Rh6CaAs4 (P-6m2, no. 187), Zn(As) defect (9-fold site), 1 in 12 by PBEsol -> density of states within about 0.4 eV of the Fermi energy 0.475 states/eV per atom
FeAs4 (C2/m), (001) surface, 4.6 Å film by PBEsol -> work function 4.7 eV
Ga3CuTi3 (C2/m, no. 12) by PBEsol -> ΔH_f -0.4 eV per atom
V5Ti (Cmmm, no. 65), (100) surface plane, 4.3 Å film by optB88-vdW (remark: doubtful: it includes the strain energy of another functional's geometry) -> specific surface energy 2.5 J/m2
Sr2VPO7 (Cm) by PBEsol -> calculated widest gap in the density of states around E_F 3.352 eV, calculated energy gap between occupied and unoccupied states 3.352 eV
Mo3Ni2O8 (P63mc, no. 186), Sb(Ni) defect (6-fold site), 1 in 4 by PBEsol+DMFT -> maximum PM-phase persistent d-shell moment 1.893 Bohr magnetons, maximum short-time (τ = 0) d-shell moment 1.936 Bohr magnetons
CV2 (Pbcn, no. 60), (001) surface plane, 12.5 Å film by r2SCAN -> average nearest-neighbour interatomic distance 1.983 angstrom, z_max − z_min of the slab's atomic positions 10.96 angstrom, minimum nearest-neighbour distance 1.948 angstrom
WMoNb2S6Se2 (P1, no. 1) by rev-vdW-DF2 -> density of states within about 0.4 eV of the Fermi energy 0.513 states/eV per atom, mixing enthalpy with respect to Cm NbMoS3Se and Cm NbWS3Se -0.553 meV atom⁻¹
Sn2MnO2Cl2 (C2/m, no. 12), free-standing 2D crystal, 1 layer by LDA (remark: not the ground state) -> magnetic moment per atom 0.7 μB/atom
Mo4VSi10 (I4/mmm, no. 139), Sb(Si) defect (site 5 of 5), 5% Sb by r2SCAN+rVV10 -> density of states within about 0.4 eV of the Fermi energy 0.170 states/eV per atom
ScTaO4 (I41/a) by PBEsol -> ΔH_f -3.2 eV per atom
Al3Ni2Ru4Ti2Si (I4mm, no. 107) by LDA -> density of states within about 0.4 eV of the Fermi energy 0.386 states/eV per atom
MgPtO3 (R3c) by MACE-MPA-0 (machine-learned potential) -> Voigt–Reuss–Hill shear modulus 72.59 GPa, aggregate Young's modulus Y (VRH) 191.4 GPa, second-order elastic constant C11 270.8 GPa, second-order elastic constant C12 133.3 GPa, second-order elastic constant C13 135.1 GPa, second-order elastic constant C33 234.7 GPa
ZrCuNaTe3 (Pnma, no. 62), (001) surface plane, 10.8 Å film by HSE06 -> calculated smallest direct gap 0.887 eV
Ga8TeSe3S4 (Cm) by LDA (remark: doubtful: it includes the strain energy of another functional's geometry) -> ΔH_f -0.6 eV per atom
palmierite-type Nb2Ba3O8, In(Nb) defect, 1 in 4 by PBEsol -> calculated widest gap in the density of states around E_F 3.350 eV, calculated energy gap between occupied and unoccupied states 0.000 eV
CrBiS3 (P-1, no. 2), Pb(Bi) defect, 1 in 6 by TASK (remark: doubtful: the moment doesn't fit the electron count, so bands are partly filled on this k-mesh) -> total spin moment per cell 17.15 Bohr magnetons, largest local magnetic moment (spin contribution) 3.396 Bohr magnetons
Pt3PdSe8 (R-3m), sheet, 1 layer by TM -> E_vac − E_CBM 4.7 eV
Cu2Pd6Ge (P-62m, no. 189), Vac(Pd) (q = 0) defect (12-fold site), 27-atom cell by r2SCAN -> average outward displacement of the defect's nearest neighbors -0.049 angstrom, largest atomic shift in the host crystal 0.105 angstrom
AlGa2N3 (Pm, no. 6), Al(Ga) (q = 0) defect (site 3 of 4), 24-atom cell by r2SCAN -> average outward displacement of the defect's nearest neighbors -0.045 angstrom, largest atomic shift in the host crystal 0.049 angstrom
CuSbSnS4 (Imma, no. 74), Cu(i) (q = 0) defect, 28-atom cell by HSE06 -> density of states within about 0.4 eV of the Fermi energy 0.141 states/eV per atom
La3Sb (Pm-3m, no. 221), Ge(Sb) defect, 1 in 8 by r2SCAN -> cell length a 4.990 angstrom, avg. dopant–NN distance (12 neighbors) 3.452 angstrom, per-atom volume change ΔV/V_0 -0.749 %
BiCuSrSe3 (P21/m, no. 11), (010) surface plane, 4.1 Å film by optB88-vdW -> calculated smallest direct gap 1.467 eV
Pd3Pt4Ru (I4/mmm, no. 139), (100) surface plane, 7.7 Å film by HSE06 -> density of states within about 0.2 eV of the Fermi energy 0.931 states/eV per atom